DFT results

Q: What does DFT (r2SCAN) give for monoclinic aluminum titanium oxide Al4TiO8 [C2/m, No. 12]?
A: The electronic permittivity by r2SCAN is 3.48.